Calculated properties

We ran PBEsol ΔSCF on r²SCAN+rVV10 geometries on a Cl atom (in CH3AlCl; bonded to Al, and to Ru of the surface) of reacted AlMeCl2 (split into CH3AlCl (on Ru) and Cl (on Ru)) on bare (0001)-oriented ruthenium surface (adsorbed at a surface density of 0.99 × 10¹⁴ per cm²) (remark: its lab check passed, but had no case like this; other products may be lower) and found that its core-level Cl 2p3/2 binding energy (from the Fermi level, calibrated to one measured line) is 198.53 eV.
We ran HSE06 ΔSCF on r²SCAN+rVV10 geometries on a Cl atom (bonded to Ta; Cl-Ta 2.31 Å; one of 4 alike) of intact adsorbed TaCl5 on CH₃-functionalized a-SiO₂ with 4.1 Si-CH₃ sites per nm² (adsorbed at a surface density of 0.69 × 10¹⁴ per cm²) (remark: its lab check passed, but had no case like this; one small patch, and a learned potential made the glass) and found that its core-level Cl 2p3/2 binding energy (from the vacuum level of the adsorbate-free surface, calibrated to one measured line) is 204.16 eV.
We ran HSE06 ΔSCF on r²SCAN+rVV10 geometries on a Cl atom (in Cl3Ti; bonded to Ti, and to Al of the surface) of reacted TiCl4 (split into Cl3Ti (on Al and O) and Cl (on Al)) on clean amorphous Al₂O₃ (adsorbed at a surface density of 0.90 × 10¹⁴ per cm²) (remark: its lab check passed, but had no case like this; one small patch, and a learned potential made the glass; other products may be lower) and found that its core-level Cl 2p3/2 binding energy (from the vacuum level of the adsorbate-free surface, calibrated to one measured line) is 205.93 eV.
We ran r²SCAN ΔSCF on r²SCAN+rVV10 geometries on a Cl atom (bonded to Al; one of 3 alike) of intact adsorbed AlCl3 on Si(100)(2×1) with 0.5 ML NH₂ and 0.5 ML H paired on each dimer, with NH₂ confined to one side of the row (adsorbed at a surface density of 0.85 × 10¹⁴ per cm²) (remark: its lab check passed, but had no case like this) and found that its core-level Cl 2p3/2 binding energy (from the vacuum level of the adsorbate-free surface, calibrated to one measured line) is 203.38 eV.
We ran PBEsol ΔSCF on r²SCAN+rVV10 geometries on a Cl atom (bonded to Ir of the surface; one of 3 alike) of reacted GeCl4 (split into ClGe (on Ir) and 3 × Cl (on Ir)) on (111) surface of iridium with 25% of its fcc hollows occupied by oxygen in a 2×2 superstructure (adsorbed at a surface density of 0.98 × 10¹⁴ per cm²) (remark: its lab check passed, but had no case like this; other products may be lower) and found that its core-level Cl 2p3/2 binding energy (from the Fermi level, calibrated to one measured line) is 197.09 eV.
We ran r²SCAN ΔSCF on r²SCAN+rVV10 geometries on a Cl atom (bonded to 2 Hf of the surface) of the adsorbed product of the step MoO2Cl2 → MoO2Cl* + Cl* on clean (1̄11)-oriented monoclinic HfO₂ surface (adsorbed at a surface density of 0.76 × 10¹⁴ per cm²) (remark: its lab check passed, but had no case like this; the product may have lower forms) and found that its core-level Cl 2p3/2 binding energy (from the vacuum level of the adsorbate-free surface, calibrated to one measured line) is 203.46 eV.
We ran PBEsol ΔSCF on r²SCAN+rVV10 geometries on a Cl atom (bonded to Al and 2 Ru of the surface; one of 2 alike) of reacted PCl3 (split into P (on Al and Ru) and 3 × Cl (on Al and Ru)) on bare RuAl(110) (coverage 1.00 per nm²) (remark: its lab check passed, but had no case like this; other products may be lower) and found that its core-level Cl 2p3/2 binding energy (from the Fermi level, calibrated to one measured line) is 198.92 eV.